Within r2SCAN shifted to the HSE06 gap, UNiBaS<sub>3</sub> (Cmcm, #63) is found to have a refractive index at long wavelengths of 3.13, an electronic permittivity of 9.79, a refractive index at 589 nm of 3.27, a birefringence at long wavelengths of 0.478, a birefringence at 589 nm of 0.419 and an onset of direct absorption at 1 per μm of 1.07 eV.
In<sub>2</sub>NiMg<sub>2</sub> (Ibam, #72) was studied in DFT (r2SCAN), where its absorption of a small sphere in water (400 to 700 nm) equals 14 μm²/μm³ and its absorption of a small sphere in water (700 to 1350 nm) equals 3.2 μm²/μm³.
Within r2SCAN+rVV10, C14H9ClN4O5S (P-1) is found to have an electrons per atom (filled shells, N 2p) of 2.7, a band centre from the valence band top (filled shells, N 2p) of -7.19 eV, an electrons per atom (filled shells, S 3p) of 4.3, a band centre from the valence band top (filled shells, S 3p) of -1.23 eV, an electrons per atom (filled shells, Cl 3p) of 5.0 and a band centre from the valence band top (filled shells, Cl 3p) of -3.57 eV.
ordered ZrSb<sub>0.5</sub>As<sub>0.5</sub> (P6<sub>3</sub>/mmc, #194) was studied in DFT (r2SCAN), where its energy of formation equals -1.14 eV/atom.
Within r2SCAN+rVV10, InNaTeSe (Cc, #9) is found to have a nearest neighbours (In–Se) of 2.58 Å, a nearest neighbours (In–Te) of 2.79 Å and a nearest neighbours (Na–Se) of 2.91 Å.
AlInTl<sub>2</sub>F<sub>6</sub> (R-3, #148) was studied in DFT (r2SCAN), where its volume equals 16.9 Å³/atom.
Within r2SCAN+U+rVV10, α-VO(HPO<sub>4</sub>)·2H<sub>2</sub>O is found to have an elastic constant (C11) of 54.4 GPa, an elastic constant (C12) of 18.6 GPa, an elastic constant (C13) of 22.6 GPa, an elastic constant (C22) of 96.5 GPa, an elastic constant (C23) of 31.4 GPa and an elastic constant (C33) of 89.2 GPa.
Hf<sub>4</sub>SiN<sub>2</sub> (Cmcm, #63) was studied in DFT (r2SCAN), where its states at the Fermi level per eV per atom of its element (Hf 5d) equals 0.54, its states at the Fermi level per eV per atom of its element (Si 3p) equals 0.085 and its states at the Fermi level per eV per atom of its element (N 2p) equals 0.086.
Within r2SCAN+rVV10, BiAu<sub>2</sub>Sb (Pmmn, #59) is found to have a wavelength (dip in reflectance) of 450 nm and a reflectance (dip in reflectance) of 57 %.
Within hybrid DFT (HSE06), Rb<sub>2</sub>B<sub>2</sub>S<sub>7</sub> (C2/c, #15) is found to have a calculated least direct gap of 3.90 eV and a calculated band gap with spin-orbit coupling of 3.82 eV.
Within r2SCAN+rVV10, NpRb<sub>12</sub>O<sub>7</sub> (R-3, #148) is found to have a states at the Fermi level per eV per atom of its element (Np 6d) of 0.002, a states at the Fermi level per eV per atom of its element (Np 5f) of 0.019 and a states at the Fermi level per eV per atom of its element (O 2p) of 0.010.
TlPaNpO6 (Imma) was studied in DFT (r2SCAN), where its energy of formation equals -2.93 eV/atom.
Within DFT (r2SCAN), InRu<sub>2</sub>Zr<sub>3</sub> (P4/mmm, #123) is found to have a wavelength (dip in reflectance) of 400 nm and a reflectance (dip in reflectance) of 47 %.
PdSb<sub>3</sub>Se<sub>6</sub> (P2<sub>1</sub>/m, #11) was studied in r2SCAN+rVV10, where its mean Bader charge (Pd) equals 0.28 e, its mean Bader charge (Sb) equals 0.97 e and its mean Bader charge (Se) equals -0.53 e.
TaCr<sub>2</sub>Hg<sub>2</sub>S<sub>6</sub> (C2/m, #12) was studied in r2SCAN+rVV10, where its states at Fermi level with spin-orbit coupling equals 0.38 per eV per atom.
Na<sub>2</sub>GeSe<sub>3</sub> (P2<sub>1</sub>/c, #14) was studied in r2SCAN+rVV10, where its gap slope with pressure equals 51.2 meV/GPa, its calculated gap slope with log volume equals -1.00 eV, its calculated least direct gap slope with log volume equals -1.00 eV and its hydrostatic bulk modulus equals 19.5 GPa.
Within DFT (r2SCAN), Ni5Si3 (P63/mcm) is found to have an energy of formation of -0.48 eV/atom.
Within r2SCAN+rVV10 shifted to the HSE06 gap, C<sub>32</sub>H<sub>28</sub>Br<sub>2</sub>N<sub>8</sub>O<sub>2</sub> (P-1, #2) is found to have a refractive index at 589 nm (at 39° from b) of 1.63, a refractive index at 589 nm (at 15° from a) of 1.87 and a refractive index at 589 nm (at 44° from c) of 2.02.
BiP<sub>5</sub> (P2<sub>1</sub>/m, #11) was studied in DFT (r2SCAN), where its reflectance (450 nm) equals 48 %, its reflectance (550 nm) equals 51 %, its reflectance (633 nm) equals 51 % and its reflectance (650 nm) equals 51 %.
Zn<sub>2</sub>NI (Pnma, #62) was studied in DFT (r2SCAN), where its mean electron mass equals 0.21 m_e.
Y2CSe (R3m) was studied in hybrid DFT (HSE06), where its calculated band gap equals 0.96 eV.
SnIn<sub>2</sub>ZnCl<sub>6</sub> (P1, #1) was studied in r2SCAN+rVV10, where its mean electron mass equals 1.90 m_e.
Within r2SCAN + spin-orbit coupling, NbTiRbO<sub>5</sub> (Pnma, #62) is found to have a valence spin splitting of 0.00 meV, a valence spin splitting coefficient α of 0.00 eV Å, a conduction spin splitting of 0.00 meV and a conduction spin splitting coefficient α of 0.00 eV Å.
AlInNa<sub>2</sub>F<sub>6</sub> (R3, #146) was studied in DFT (r2SCAN), where its energy of formation equals -3.09 eV/atom.
Within r2SCAN+rVV10, SnAlBa<sub>2</sub>S<sub>5</sub> (Cmc2<sub>1</sub>, #36) is found to have a mean Bader charge (Ba) of 1.48 e, a mean Bader charge (Al) of 2.32 e, a mean Bader charge (Sn) of 1.32 e and a mean Bader charge (S) of -1.32 e.
Within r2SCAN+rVV10, SrBr2·2H2O (C2/m) is found to have a distance to the next valence band of 0.20 eV.
Within r2SCAN+rVV10, VRb<sub>3</sub>S<sub>4</sub> (Pnma, #62) is found to have a mean Bader basin volume (Rb) of 27.9 Å³, a mean Bader basin volume (V) of 9.7 Å³ and a mean Bader basin volume (S) of 36.1 Å³.
InLa<sub>7</sub> (Fm-3m, #225) was studied in DFT (r2SCAN), where its shear modulus equals 14.5 GPa, its Young's modulus equals 37.4 GPa, its Poisson ratio equals 0.29, its density equals 6.61 g/cm³, its hydrostatic bulk modulus equals 29.0 GPa and its universal anisotropy index equals 2.3.
Within r2SCAN+rVV10, C38H28N2O8 (P-1) is found to have a nearest neighbours (H–O) of 1.02 Å, a nearest neighbours (C–H) of 1.08 Å, a nearest neighbours (C–O) of 1.22 Å, a nearest neighbours (C–N) of 1.34 Å and a nearest neighbours (C–C) of 1.38 Å.
Zn<sub>4</sub>RhMg (Pmma, #51) was studied in DFT (r2SCAN), where its electrons per atom (filled shells, Rh 4d) equals 8.9, its band centre from the Fermi level (filled shells, Rh 4d) equals -2.39 eV, its electrons per atom (filled shells, Zn 3d) equals 10 and its band centre from the Fermi level (filled shells, Zn 3d) equals -7.48 eV.
Within DFT (r2SCAN), CuIr<sub>2</sub>Ti (P4/mmm, #123) is found to have a log moment slope with log volume of 5.09 and a hydrostatic bulk modulus of 259 GPa.
Pd<sub>5</sub>Ni (P4/mmm, #123) was studied in DFT (r2SCAN), where its plasma frequency equals 6.00 eV, its rms Fermi velocity equals 4.19 ×10⁵ m/s, its resistivity times mean free path equals 7.35 ×10⁻¹⁶ Ω m², its lowest plasma frequency equals 5.43 eV, its highest plasma frequency equals 6.27 eV and its resistivity times mean free path along best axis equals 6.64 ×10⁻¹⁶ Ω m².